DFT results

* InGaZnO4 in the amorphous phase, O atom (bonded to 2 In and 1 Zn; 2.97 Å from the defect) at interstitial H (charge +1; as a hydroxyl; nearest metals Zn at 2.3 Å, In at 2.5 Å, In at 2.6 Å, Ga at 2.8 Å and Zn at 3.0 Å): DFT (r2SCAN) (remark: not checked against measurements; a learned potential made the glass; without the cell's charged background, about 0.2 eV higher per unit of positive charge; with the core hole its sign may differ) O 1s BE shift (initial state only) vs. mean O BE of the defect-free film -0.23 eV, initial-state ΔBE(O 1s) vs. the same atom without the defect 0.05 eV